First-principles data

Crystal & Space group & Functional & Result \\
\hline
BaZnOTe & P63mc & r²SCAN and r²SCAN+rVV10 & highest linear electro-optical (Pockels) coefficient 2.75 pm/V; maximum electro-optic figure of merit n³r 27.0 pm/V; maximum electro-optic figure of merit n³r/ε (ε along the field) 3.23 pm/V \\
RbBi(SCN)4 & P21212 & r2SCAN & highest linear electro-optical (Pockels) coefficient 8.59 pm/V; maximum electro-optic figure of merit n³r 64.5 pm/V; maximum electro-optic figure of merit n³r/ε (ε along the field) 5.11 pm/V \\
ordered CuGaSe$_{1.5}$S$_{0.5}$ & C2 & r2SCAN & highest linear electro-optical (Pockels) coefficient 3.91 pm/V; maximum electro-optic figure of merit n³r 105 pm/V; maximum electro-optic figure of merit n³r/ε (ε along the field) 9.24 pm/V \\
Y$_2$VO$_8$P & I$\bar{4}$m2 & r2SCAN & highest linear electro-optical (Pockels) coefficient 1.02 pm/V; maximum electro-optic figure of merit n³r 6.23 pm/V; maximum electro-optic figure of merit n³r/ε (ε along the field) 0.55 pm/V \\
ordered In$_{0.75}$Ga$_{0.25}$P & P$\bar{4}$3m & r2SCAN & highest linear electro-optical (Pockels) coefficient 2.46 pm/V; maximum electro-optic figure of merit n³r 74.7 pm/V; maximum electro-optic figure of merit n³r/ε (ε along the field) 5.95 pm/V; index of refraction 3.118 \\
rhombohedral InSe & - & r²SCAN and r²SCAN+rVV10 & highest linear electro-optical (Pockels) coefficient 3.01 pm/V; maximum electro-optic figure of merit n³r 59.8 pm/V; maximum electro-optic figure of merit n³r/ε (ε along the field) 5.60 pm/V \\
InGe$_2$NbO$_8$ & I$\bar{4}$m2 & r2SCAN & highest linear electro-optical (Pockels) coefficient 4.24 pm/V; maximum electro-optic figure of merit n³r 42.2 pm/V; maximum electro-optic figure of merit n³r/ε (ε along the field) 2.42 pm/V \\
ordered Cd$_{0.5}$Zn$_{0.5}$GeP$_2$ & I$\bar{4}$ & r2SCAN & highest linear electro-optical (Pockels) coefficient 3.94 pm/V; maximum electro-optic figure of merit n³r 140 pm/V; maximum electro-optic figure of merit n³r/ε (ε along the field) 10.9 pm/V \\
ordered Ga$_{0.75}$Al$_{0.25}$N & Cm & r2SCAN & highest linear electro-optical (Pockels) coefficient 0.90 pm/V; maximum electro-optic figure of merit n³r 10.5 pm/V; maximum electro-optic figure of merit n³r/ε (ε along the field) 1.04 pm/V \\
Y2WO6 & P212121 & r2SCAN & highest linear electro-optical (Pockels) coefficient 3.52 pm/V; maximum electro-optic figure of merit n³r 31.2 pm/V; maximum electro-optic figure of merit n³r/ε (ε along the field) 1.19 pm/V \\
Sr2CaP4 & Fdd2 & r²SCAN and r²SCAN+rVV10 & highest linear electro-optical (Pockels) coefficient 1.95 pm/V; maximum electro-optic figure of merit n³r 50.4 pm/V; maximum electro-optic figure of merit n³r/ε (ε along the field) 3.24 pm/V \\
ordered BeSn$_{0.5}$Ge$_{0.5}$As$_2$ & I$\bar{4}$ & r2SCAN & highest linear electro-optical (Pockels) coefficient 1.48 pm/V; maximum electro-optic figure of merit n³r 57.6 pm/V; maximum electro-optic figure of merit n³r/ε (ε along the field) 4.49 pm/V \\
GaBiTeO$_6$ & P312 & r2SCAN & highest linear electro-optical (Pockels) coefficient 1.96 pm/V; maximum electro-optic figure of merit n³r 19.7 pm/V; maximum electro-optic figure of merit n³r/ε (ε along the field) 0.91 pm/V \\
W2MoTe6 & P-6m2 & r²SCAN and r²SCAN+rVV10 & highest linear electro-optical (Pockels) coefficient 0.31 pm/V; maximum electro-optic figure of merit n³r 22.5 pm/V; maximum electro-optic figure of merit n³r/ε (ε along the field) 1.26 pm/V \\
NbInB$_2$O$_6$ & Pmn2$_1$ & r2SCAN & highest linear electro-optical (Pockels) coefficient 12.8 pm/V; maximum electro-optic figure of merit n³r 100 pm/V; maximum electro-optic figure of merit n³r/ε (ε along the field) 3.25 pm/V \\
lanthanum bismuth vanadium oxide (LaBiV$_2$O$_8$) & I$\bar{4}$m2 & r2SCAN & highest linear electro-optical (Pockels) coefficient 15.8 pm/V; maximum electro-optic figure of merit n³r 136 pm/V; maximum electro-optic figure of merit n³r/ε (ε along the field) 2.47 pm/V \\